{"formula": "SrMg9Ir2 intermetallic", "sg": "I4_1/amd, #141", "xc": "r²SCAN", "N(E_F) with SOC [per eV per atom]": 0.40}
{"formula": "HfCoPdZn intermetallic", "sg": "F-43m, #216", "xc": "r²SCAN", "N(E_F) with SOC [per eV per atom]": 0.34}